Q: What does OFR2 give for Sb1 Sr1 Ti1 (space group I4/mmm)?
A: The density of states within about 0.2 eV of the Fermi level is 1.019 states/eV per atom.

Q: What does optB88-vdW give for HfZrTiTe6 (space group P3m1)?
A: The density of states within about 0.2 eV of the Fermi level is 0.359 states/eV per atom.

Q: What does LDA give for Mo5 Ta3 (space group P-4m2)?
A: The density of states within about 0.2 eV of the Fermi level is 0.542 states/eV per atom.

Q: What does r²SCAN give for B2 Mn3 Pt1 (space group Fmm2)?
A: The density of states within about 0.2 eV of the Fermi level is 0.575 states/eV per atom, the spin polarisation near the Fermi level is -33.39 % and the largest spin moment on one atom is 3.256 μB.

Q: What does PBEsol give for zirconium monotelluride (ZrTe) (space group P-6m2) (+2.4% biaxial strain in the (10-10) plane)?
A: The density of states within about 0.2 eV of the Fermi level is 0.127 states/eV per atom, the energy relative to the unstrained cell is 15.38 meV/atom and the mean in-plane stress, positive in tension is 4.381 GPa.

Q: What does HSE06 give for Hf1 Si1 Zr1 (space group P63/mmc)?
A: The density of states within about 0.2 eV of the Fermi level is 0.162 states/eV per atom, the shear modulus (Hill average) is 77.37 GPa, the Young's modulus (Hill average) is 195.3 GPa, the elastic constant C11 is 243.4 GPa, the elastic constant C12 is 100.8 GPa and the elastic constant C13 is 75.96 GPa.

Task: estimate the r²SCAN result for Ag1 Hf2 Ni1 (space group Amm2).
Answer: density of states within about 0.2 eV of the Fermi level 1.007 states/eV per atom, mean Fermi velocity 2.433 10⁵ m/s, Drude plasma energy (mean over directions) 3.388 eV and resistivity times mean free path, ρλ (mean over directions) 12.40 10⁻¹⁶ Ω m²

Task: estimate the optB88-vdW result for Pd2 Ta1 (space group I4/mmm).
Answer: density of states within about 0.2 eV of the Fermi level 0.520 states/eV per atom and mean Fermi velocity 4.068 10⁵ m/s

Q: What does HSE12 give for Sc2SeTe (space group R-3m)?
A: The density of states within about 0.2 eV of the Fermi level is 0.380 states/eV per atom and the mean Fermi velocity is 4.155 10⁵ m/s.

Q: What does r2SCAN+D3(BJ) give for As1 Li1 Sn1 (space group P63mc)?
A: The density of states within about 0.2 eV of the Fermi level is 0.239 states/eV per atom.

Task: estimate the HSE06 result for ZrAgInSn (space group Pmmm).
Answer: density of states within about 0.2 eV of the Fermi level 0.328 states/eV per atom and mean Fermi velocity 7.038 10⁵ m/s

Task: estimate the r²SCAN result for ZrAlGe (space group P-62m).
Answer: density of states within about 0.2 eV of the Fermi level 0.613 states/eV per atom